An H atom (neighbours Zn at 1.66 Å (which has 4 O); nearest O at 2.10 and 2.19 Å) at interstitial H (charge 0; as H on metal; nearest metals Zn at 1.7 Å, Ga at 2.2 Å, Ga at 2.7 Å, In at 2.9 Å and Zn at 3.2 Å) in InGaZnO<sub>4</sub> (amorphous, quench rate = 3 K/ps) was studied in HSE06 on r²SCAN geometries (remark: a learned potential made the glass; this form is never the stable one in HSE06), where its ¹H Fermi contact hyperfine coupling equals 867 MHz, its principal value of A(¹H) with the smallest magnitude equals 864 MHz, its intermediate-magnitude principal value of the ¹H hyperfine tensor equals 866 MHz and its largest-magnitude eigenvalue of the ¹H hyperfine matrix equals 869 MHz.